crystal  case  theory  result
C3H4O4 dissolved in water  singlet, protonated at carboxyl O ×2; ligand, in any protonation state: malonate  ωB97M-V/SMD//B3LYP-D4 with no outer waters  HOMO energy -10.992 eV; LUMO energy (may be a diffuse state) 0.852 eV; continuum solvation energy -56.5 kJ/mol; dipole moment 4.01 D
aqueous [Ru(CH2N4)(OH)(H2O)4]²⁺  octahedral, doublet, ligand bound by 1 ring N, protonated at ring N; ligand, in any protonation state: tetrazolate  ωB97M-V/SMD//B3LYP-D4 with no outer waters  HOMO energy -9.719 eV; LUMO energy (may be a diffuse state) -0.939 eV; continuum solvation energy -858.4 kJ/mol; dipole moment (about the center of mass) 4.71 D
[Co(P2O7)(H2O)4]2- (solvent: water)  octahedral, quartet, ligand bound by 2 phosphoryl O; ligand, in any protonation state: pyrophosphate  ωB97M-V/SMD//B3LYP-D4 with no outer waters  HOMO energy -9.148 eV; LUMO energy (may be a diffuse state) 0.697 eV; continuum solvation energy -1080.0 kJ/mol; dipole moment (about the center of mass) 31.02 D
aqueous [Cu(C3H4N2)(H2O)2]⁺  distorted T-shaped, singlet, ligand bound by 1 ring N, protonated at ring N; ligand, in any protonation state: imidazole  ωB97M-V/SMD//B3LYP-D4 with no outer waters  HOMO energy -8.844 eV; LUMO energy (may be a diffuse state) 0.556 eV; continuum solvation energy -261.0 kJ/mol; dipole moment (about the center of mass) 4.77 D
[Sn(HO2)2(OH)4]2- (solvent: water)  octahedral, singlet, ligand bound by 2 O, protonated at O ×2; ligand, in any protonation state: peroxide  ωB97M-V/SMD//B3LYP-D4 with no outer waters  HOMO energy -8.896 eV; LUMO energy (may be a diffuse state) 0.652 eV; continuum solvation energy -871.0 kJ/mol; dipole moment (about the center of mass) 6.66 D
aqueous [Ta(C2H3O2)(OH)4(H2O)]  octahedral, singlet, ligand bound by 1 carboxyl O; ligand, in any protonation state: acetate  ωB97M-V/SMD//B3LYP-D4 with no outer waters  HOMO energy -10.646 eV; LUMO energy (may be a diffuse state) 0.731 eV; continuum solvation energy -103.3 kJ/mol; dipole moment 4.91 D
aqueous [IrCl6]²⁻  octahedral, doublet  ωB97M-V/SMD//B3LYP-D4 with no outer waters  HOMO energy -9.061 eV; LUMO energy (may be a diffuse state) -2.275 eV; continuum solvation energy -674.1 kJ/mol; dipole moment (about the center of mass) 0.01 D
[Cu(CH3S)(H2O)2] in water  distorted T-shaped, singlet, ligand bound by 1 thiol S; ligand, in any protonation state: methanethiolate  ωB97M-V/SMD//B3LYP-D4 with no outer waters  HOMO energy -7.638 eV; LUMO energy (may be a diffuse state) 0.613 eV; continuum solvation energy -105.8 kJ/mol; dipole moment 11.08 D
aqueous [FeF6]³⁻  octahedral, sextet  ωB97M-V/SMD//B3LYP-D4 with no outer waters  HOMO energy -10.050 eV; LUMO energy (may be a diffuse state) 0.840 eV; continuum solvation energy -1905.8 kJ/mol; dipole moment (about the center of mass) 0.00 D
[Ag(C3H4N2)(H2O)2]⁺ in aqueous solution  T-shaped, singlet, ligand bound by 1 ring N, protonated at ring N; ligand, in any protonation state: imidazole  ωB97M-V/SMD//B3LYP-D4 with no outer waters  HOMO energy -9.284 eV; LUMO energy (may be a diffuse state) 0.463 eV; continuum solvation energy -252.7 kJ/mol; dipole moment (about the center of mass) 4.12 D
[In(C6H4O2)2(H2O)2]− in water  octahedral, singlet, ligand bound by 4 phenolic O; ligand, in any protonation state: catecholate  ωB97M-V/SMD//B3LYP-D4 with no outer waters  HOMO energy -7.238 eV; LUMO energy (may be a diffuse state) 0.453 eV; continuum solvation energy -292.9 kJ/mol; dipole moment (about the center of mass) 3.55 D
[Cu(C2H3O2)(OH)(H2O)3] in water  square pyramidal, doublet, ligand bound by 1 carboxyl O; ligand, in any protonation state: acetate  ωB97M-V/SMD//B3LYP-D4 with no outer waters  HOMO energy -9.985 eV; LUMO energy (may be a diffuse state) -0.182 eV; continuum solvation energy -120.5 kJ/mol; dipole moment 5.92 D